## AlGa5N6 (space group Cm), (001) biaxial strain, ε = +2.4%
DFT (PBE) results
electron effective mass m*: 0.17 m₀

## Cd3PbSe2Te2 (space group Cm)
DFT (PBEsol) results
electron effective mass m*: 0.22 m₀

## Mo2SSe2Te (space group P21/m), (001) biaxial strain, ε = +1.2%
vdW-DF-cx results
electron effective mass m*: 0.72 m₀

## NbO4Y (space group Cmmm), at 12 GPa
DFT (PBE) results
electron effective mass m*: 0.82 m₀

## Ge3O7Sn (space group C2)
DFT (PBEsol) results
electron effective mass m*: 0.96 m₀

## CuZn2AlSe4 (space group I-42m)
DFT-LDA results
electron effective mass m*: 0.10 m₀

## BInN3Sc (space group P3m1)
DFT (PBE) results
electron effective mass m*: 0.39 m₀

## O4SnZr (space group Cmmm)
r2SCAN meta-GGA results
electron effective mass m*: 0.40 m₀

## MgS4SeZn4 (space group R3m), (10-10) biaxial strain, ε = +0.75%
DFT (PBEsol) results
electron effective mass m*: 0.16 m₀

## La2O6PbZr (space group R-3)
DFT (PBEsol) results
electron effective mass m*: 2.22 m₀

## LiO6RbTa2 (space group R3m)
DFT (PBEsol) results
electron effective mass m*: 0.58 m₀

## GeSi11 (space group C2), +0.75% shear strain between [100] and [010]
GFN1-xTB (tight binding) results
electron effective mass m*: 0.37 m₀

## O9Pb3SnTi2 (space group Cm), [010] axis strained uniaxially by +0.5%
r2SCAN+SOC results
remark: doubtful
electron effective mass m*: 1.49 m₀

## HgS2Zn (space group Cm), +1.6% equibiaxial strain in (001), other strain components zero
DFT (PBE) results
electron effective mass m*: 0.06 m₀

## 2H-I2Pb (space group P-3m1), (0001) biaxial strain, ε = -1.2%
DFT-LDA results
electron effective mass m*: 0.27 m₀

## HfO6PbSrTi (space group Pm), at 6 GPa
DFT (PBEsol) results
remark: doubtful
electron effective mass m*: 1.15 m₀